DFT results

NbO(PO4) [P4/n], (001) surface
functional: r2SCAN
VBM depth below vacuum: 9.14 eV